DFT results

DFT (LDA) gives SiO$_2$ in C2 a lowest zone-centre optic mode frequency (negative when imaginary) of 42.57 cm⁻¹.
MACE-MPA-0+D3(BJ) (machine-learned potential) gives In$_3$Ga$_4$P$_6$As in R3m (+3% biaxial strain in the (0001) plane, other dimensions held) a strain energy per atom of 21.22 meV per atom and an average in-plane stress (tensile positive) of 4.610 GPa.
DFT-r2SCAN gives Ba$_2$ZnCu in P4/mmm (on the lattice of Ba2AuCu) a product of resistivity and electron mean free path along the c direction of 11.73 10⁻¹⁶ Ω m².
r2SCAN+rVV10 gives FeGeO3 in Pmma an E$_{form}$ of -1.6 eV/atom.
DFT-HSE06 predicts that ordered Zr$_{0.5}$Ti$_{0.5}$Si in P2$_1$/m (remark: doubtful: it includes the strain energy of another functional's geometry) has a ΔE (vs. Pmn21 phase) of 18.52 meV per atom.
DD-r2SCANH predicts that NaSbSSe in R3m (on the lattice of NaIrSSe) has a calculated minimum vertical band gap of 1.339 eV.
LAK predicts that CsRbH4N2 in Pm (+1.5% biaxial strain in the (001) plane) has a calculated E$_g$ of 2.4 eV.
DFT-r2SCAN gives ordered Cd$_{0.25}$Hg$_{0.75}$Te in I$\bar{4}$2m a G$_{Hill}$ of 13.74 GPa, a Hill-averaged Young's modulus of 37.00 GPa, an elastic stiffness c11 of 50.57 GPa, an elastic stiffness c12 of 34.80 GPa, an elastic stiffness c13 of 34.84 GPa and an elastic stiffness c33 of 50.70 GPa.
DFT-r2SCAN predicts that CaSb$_2$HfO$_6$ in R3 (remark: doubtful) has an elastic stiffness c13 of 37.29 GPa, an elastic stiffness c33 of 70.65 GPa, an elastic stiffness c44 of 18.31 GPa, a Hill-averaged Poisson ratio of 0.333, a longitudinal wave velocity of the polycrystalline aggregate of 4.253 km s⁻¹ and a shear sound speed (polycrystalline) of 2.127 km s⁻¹.
HSE06+D3(BJ) predicts that BiIn$_2$SbTe$_6$ in Cm has a cell volume per atom of 30 A^3/atom.
DFT-HSE06 predicts that BaSn$_2$Te$_3$ in P$\bar{3}$m1 (on the lattice of SrSn2Te3) has a calculated E$_g$ of 1.1 eV.
DFT-r2SCAN predicts that NaCdPSe$_4$ in I$\bar{4}$ has a crystallographic density D$_x$ of 3.736 g/cc, an average distance from each atom to its closest neighbor of 2.369 Å, an a-axis lattice constant of 6.721 Å, a c-axis lattice parameter of 9.488 Å and a mean first-shell distance ⟨R⟩ for the Se site of 2.215 Å.
PET-OMat-S (machine-learned potential) gives AlVO$_4$ in P2/c (remark: without LO-TO splitting) a highest-frequency Γ mode without LO–TO splitting of 812 cm⁻¹.
GFN1-xTB (tight binding) gives Ga$_3$AlPAs$_3$ in P3m1 (remark: without LO-TO splitting) a highest-frequency Γ mode without LO–TO splitting of 340 cm⁻¹.
DFT-r2SCAN gives CaLaPdZn$_2$ in Imm2 an average DOS within approximately ±0.2 eV of the Fermi level of 0.647 states/eV per atom.
AM05 predicts that Tl$_2$Au$_2$Se$_3$S in Amm2 (-1.2% uniaxial strain along [010]) has an average DOS within approximately ±0.2 eV of the Fermi level of 0.082 states/eV per atom.